Computed values

Task: estimate the r2SCAN+U result for Li5Fe5Cr2O12 [C2].
Answer: calculated density 4.68 g/cm3 and energy relative to the most stable decomposition products 30 meV atom⁻¹

Q: What does DFT-r2SCAN give for the yttrium zirconium nitride YZrN$_{2}$ [R-3m]?
A: The calculated density is 6.58 g/cm3, the energy relative to the most stable decomposition products is -8 meV atom⁻¹ and the N(E$_{F}$) is 0.23 per eV per atom.

Task: estimate the DFT-PBEsol result for Sc3TaN4 [Cmmm].
Answer: calculated density 7.15 g/cm3, energy relative to the most stable decomposition products 22 meV atom⁻¹ and N(E$_{F}$) 0.22 per eV per atom

Task: estimate the DFT-r2SCAN result for Ti$_{3}$GeO$_{8}$ [Amm2].
Answer: calculated density 4.69 g/cm3, energy relative to the most stable decomposition products 32 meV atom⁻¹ and atomization energy per atom 6.31 eV per atom

Task: estimate the r2SCAN+rVV10 result for HgAg$_{2}$GeTeSe$_{3}$ [Cm].
Answer: calculated density 6.53 g/cm3, energy relative to the most stable decomposition products 30 meV atom⁻¹ and atomization energy per atom 2.90 eV per atom

Q: What does DFT-r2SCAN give for L12 YPt3 [Pm-3m]?
A: The calculated density is 16.28 g/cm3, the energy relative to the most stable decomposition products is -60 meV atom⁻¹, the atomization energy per atom is 6.35 eV per atom and the N(E$_{F}$) is 0.72 per eV per atom.

Q: What does r2SCAN+rVV10 give for monoclinic YCuW2O8 [P2/c]?
A: The calculated density is 7.51 g/cm3, the energy relative to the most stable decomposition products is 15 meV atom⁻¹ and the atomization energy per atom is 6.51 eV per atom.

Task: estimate the r2SCAN+rVV10 result for Ca3YTi4O12 [Im-3m].
Answer: calculated density 4.32 g/cm3, energy relative to the most stable decomposition products 107 meV atom⁻¹, atomization energy per atom 6.69 eV per atom and N(E$_{F}$) 0.20 per eV per atom

Q: What does DFT-r2SCAN give for the molybdenum iridium boride Mo$_{2}$IrB$_{2}$ [Pnnm]?
A: The calculated density is 12.04 g/cm3, the energy relative to the most stable decomposition products is 43 meV atom⁻¹, the atomization energy per atom is 6.58 eV per atom and the N(E$_{F}$) is 0.47 per eV per atom.

Q: What does r2SCAN+rVV10 give for the magnesium zinc telluride Mg$_{2}$ZnTe$_{3}$ [Cmc2$_{1}$]?
A: The calculated density is 4.35 g/cm3 and the atomization energy per atom is 2.99 eV per atom.

Q: What does DFT-r2SCAN give for K2SnBi [P21/m]?
A: The calculated density is 4.46 g/cm3, the energy relative to the most stable decomposition products is -19 meV atom⁻¹ and the atomization energy per atom is 2.27 eV per atom.

Task: estimate the DFT-r2SCAN result for the lithium palladium hydride Li$_{3}$PdH$_{2}$ [P4/mmm].
Answer: calculated density 3.09 g/cm3, energy relative to the most stable decomposition products 123 meV atom⁻¹, atomization energy per atom 2.58 eV per atom and N(E$_{F}$) 0.16 per eV per atom

Task: estimate the r2SCAN+U result for the sodium nickel oxide Na$_{3}$NiO$_{3}$ [P-1].
Answer: calculated density 3.10 g/cm3 and energy relative to the most stable decomposition products 19 meV atom⁻¹

Q: What does DFT-r2SCAN give for ScZnIn [P-62m]?
A: The calculated density is 6.20 g/cm3, the energy relative to the most stable decomposition products is 68 meV atom⁻¹ and the N(E$_{F}$) is 0.17 per eV per atom.

Q: What does r2SCAN+rVV10 give for SiSeS [P21/c]?
A: The calculated density is 3.08 g/cm3, the energy relative to the most stable decomposition products is 5 meV atom⁻¹ and the atomization energy per atom is 4.15 eV per atom.
In the lab, SiSeS (phase not stated) shows a density of 2.63 g/cm³ (orthorhombic, shock-synthesised).

Q: What does DFT-r2SCAN give for the rhodium selenide Rh$_{3}$Se$_{8}$ [R-3]?
A: The calculated density is 7.16 g/cm3, the energy relative to the most stable decomposition products is -34 meV atom⁻¹, the atomization energy per atom is 3.78 eV per atom and the N(E$_{F}$) is 0.27 per eV per atom.

Task: estimate the r2SCAN+U result for RbCrF6 [R-3].
Answer: calculated density 3.49 g/cm3 and energy relative to the most stable decomposition products -53 meV atom⁻¹

Task: estimate the rev-vdW-DF2 result for the titanium sulfide TiS$_{5}$ [Cmcm].
Answer: calculated density 2.86 g/cm3, energy relative to the most stable decomposition products 69 meV atom⁻¹ and N(E$_{F}$) 0.01 per eV per atom

Task: estimate the r2SCAN+rVV10 result for Ag3Te2S [Cmcm].
Answer: calculated density 6.40 g/cm3, energy relative to the most stable decomposition products 53 meV atom⁻¹, atomization energy per atom 2.96 eV per atom and N(E$_{F}$) 0.29 per eV per atom

Q: What does DFT-r2SCAN give for Heusler GaCu$_{2}$Sc [Fm-3m]?
A: The calculated density is 6.97 g/cm3, the energy relative to the most stable decomposition products is 21 meV atom⁻¹, the atomization energy per atom is 4.06 eV per atom and the N(E$_{F}$) is 0.32 per eV per atom.

Q: What does r2SCAN+U give for CaIn2O4 [Fd-3m]?
A: The calculated density is 5.55 g/cm3 and the energy relative to the most stable decomposition products is 16 meV atom⁻¹.

Q: What does r2SCAN+rVV10 give for InSnSb [P3m1]?
A: The calculated density is 6.83 g/cm3, the energy relative to the most stable decomposition products is 110 meV atom⁻¹, the atomization energy per atom is 2.99 eV per atom and the N(E$_{F}$) is 0.36 per eV per atom.

Q: What does DFT-r2SCAN give for L12 Pd$_{3}$La [Pm-3m]?
A: The calculated density is 10.25 g/cm3, the energy relative to the most stable decomposition products is -60 meV atom⁻¹, the atomization energy per atom is 4.88 eV per atom and the N(E$_{F}$) is 0.23 per eV per atom.

Q: What does DFT-r2SCAN give for the calcium copper oxide CaCu$_{2}$O$_{4}$ [I4$_{1}$/a]?
A: The calculated density is 5.02 g/cm3, the energy relative to the most stable decomposition products is -76 meV atom⁻¹ and the atomization energy per atom is 4.54 eV per atom.